DFT results

DFT-r2SCAN run on MnPdGe [P-62m] finished: E_form = -0.41 eV/atom
r2SCAN+rVV10 run on Ga2SiTe [I-42d] finished: E_form = -0.18 eV/atom
DFT-r2SCAN run on Co2Sc2O3S2 [Imm2] finished: E_form = -2.08 eV/atom
DFT-HSE06 run on Ge2V3O8 [Cmce] finished: E_form = -2.26 eV/atom
r2SCAN+rVV10 run on Al2BiAs [I-42d] finished: E_form = -0.26 eV/atom
r2SCAN+rVV10 run on Si3As4 [P-43m] finished: E_form = -0.06 eV/atom
DFT-r2SCAN run on trirutile nickel tantalate finished: E_form = -2.69 eV/atom
DFT-HSE06 run on MnTi2O5 [Cmcm] finished: E_form = -2.91 eV/atom